Computed values

## CuWO4 (P-1, No. 2), +0.5% uniaxial strain along [010]
GGA-PBE results
remark: doubtful: the gap is so narrow that the bands may be crossed or inverted
calculated energy gap: 0.1 eV
measured: unstrained CuWO4 (P-1): band gap 2.3 eV

## PbGeO2 (Pnma)
HSE06@PBE results
calculated energy gap: 2.6 eV

## Fe3Ir2Co3Ga2 (P4mm)
GGA-PBE results
calculated energy gap: 0.0 eV

## Zr4Si3Ge (P2/m, No. 10), on the lattice of Ti4Si3Ge
SCAN results
calculated energy gap: 0.0 eV